{"formula": "Mg3Mn2HgSe6", "sg": "P3m1", "xc": "MACE-MPA-0 (machine-learned potential)", "remark": "not the ground state; without LO-TO splitting", "top zone-centre optical mode [1/cm]": 282}
{"formula": "TiTaZrAl5", "sg": "P4/mmm, tetragonal", "xc": "PBEsol", "remark": "without LO-TO splitting", "top zone-centre optical mode [1/cm]": 318}